{"compound": "initially bare TiN(100), then modified (N replaced by 2 O: 1.4 per nm²)", "system": "recoil ejection of TiO from the surface, kick along the outward normal to the group TiO as a whole, which has 4 Ti-N and 1 Ti-O bonds to the surface and whose Ti lies 1.65 Å below the highest atom, 0.71 nm² cell at 0 K", "method": "r2SCAN molecular dynamics", "remark": "not checked against measurements; the threshold for a recoil of one of its atoms alone could be quite different", "minimum recoil energy for ejection [eV]": 7.31, "threshold recoil energy divided by the unrelaxed removal energy": 0.99}
{"compound": "hydroxylated monoclinic HfO2(-111), with 2.3 terminal OH and 2.3 bridging OH per nm²", "system": "recoil ejection of OH from the surface, kick along the outward normal to the group OH as a whole, which has 1 O-Hf bond to the surface and whose O lies 0.57 Å below the highest atom, 1.31 nm² cell at 0 K", "method": "r2SCAN molecular dynamics", "remark": "not checked against measurements; the fragment may still share charge with the slab where its flight was stopped; the threshold for a recoil of one of its atoms alone could be quite different", "minimum recoil energy for ejection [eV]": 6.44, "threshold recoil energy divided by the unrelaxed removal energy": 1.08}
{"compound": "(111)-oriented copper with 9.1 × 10¹⁴ bromine atoms/cm² added to its bare surface", "system": "recoil ejection of Br from the surface, kick along the outward normal to the Br atom, which has 1 Br-Cu bond to the surface and is outermost, 0.66 nm² cell at 0 K", "method": "r2SCAN molecular dynamics", "remark": "this method missed its lab check on differences between elements' cohesive energies", "minimum recoil energy for ejection [eV]": 2.89, "threshold recoil energy divided by the unrelaxed removal energy": 1.23}
{"compound": "dimerized Si(100) (2×1) precovered with one H per dimer atom and loaded with an additional 0.8 HCl per nm²", "system": "recoil ejection of Cl from the surface, kick along the outward normal to the Cl atom, which has 1 Cl-Si bond to the surface and is outermost, 1.18 nm² cell at 0 K", "method": "r2SCAN molecular dynamics", "remark": "this method missed its lab check on differences between elements' cohesive energies", "minimum recoil energy for ejection [eV]": 4.93, "threshold recoil energy divided by the unrelaxed removal energy": 1.19}
{"compound": "Ge(100)-(2×1), with one SH and one H on each dimer, and every SH on the same side of the row", "system": "recoil ejection of Ge(SH) from the surface, kick along the outward normal to the group Ge(SH) as a whole, which has 3 Ge-Ge bonds to the surface and whose Ge lies 2.38 Å below the highest atom, 1.28 nm² cell at 0 K", "method": "r2SCAN molecular dynamics", "remark": "this method missed its lab check on differences between elements' cohesive energies; the threshold for a recoil of one of its atoms alone could be quite different", "minimum recoil energy for ejection [eV]": 6.75, "threshold recoil energy divided by the unrelaxed removal energy": 1.35}
{"compound": "ZrO2(-111) (monoclinic, clean surface)", "system": "recoil ejection of O from the surface, kick along the outward normal to the O atom, which has 2 O-Zr bonds to the surface and is outermost, 1.33 nm² cell at 0 K", "method": "r2SCAN molecular dynamics", "remark": "not checked against measurements", "minimum recoil energy for ejection [eV]": 10.3, "threshold recoil energy divided by the unrelaxed removal energy": 1.09}
{"compound": "rearranged form of amorphous SiO2 with OH", "system": "recoil ejection of OH from the surface, kick along the outward normal to the group OH as a whole, which has 1 O-Si bond to the surface and whose O lies 0.31 Å below the highest atom, 1.45 nm² cell at 0 K", "method": "r2SCAN molecular dynamics", "remark": "not checked against measurements; a learned potential made the glass; the threshold for a recoil of one of its atoms alone could be quite different", "minimum recoil energy for ejection [eV]": 7.08, "threshold recoil energy divided by the unrelaxed removal energy": 1.17}
{"compound": "(110)-oriented tungsten with 14.2 × 10¹⁴ hydrogen atoms/cm² added to its bare surface", "system": "recoil ejection of W from the surface, kick along the outward normal to the W atom, which has 10 W-W and 3 W-H bonds to the surface and lies 1.10 Å below the highest atom, 0.85 nm² cell at 0 K", "method": "r2SCAN molecular dynamics", "remark": "this method missed its lab check on differences between elements' cohesive energies; the free atom's calculated spin isn't the real one's; it probably has to squeeze past another atom", "minimum recoil energy for ejection [eV]": 11.1, "threshold recoil energy divided by the unrelaxed removal energy": 1.11}
{"compound": "β-Si3N4(0001) surface with 6.0 OH/nm² and 6.0 NH/nm²", "system": "recoil ejection of NH from the surface, kick along the outward normal to the group NH as a whole, which has 2 N-Si bonds to the surface and whose N lies 1.35 Å below the highest atom, 1.50 nm² cell at 0 K", "method": "r2SCAN molecular dynamics", "remark": "not checked against measurements; may be off, as the trajectory didn't conserve energy well; the threshold for a recoil of one of its atoms alone could be quite different", "minimum recoil energy for ejection [eV]": 11.1, "threshold recoil energy divided by the unrelaxed removal energy": 1.47}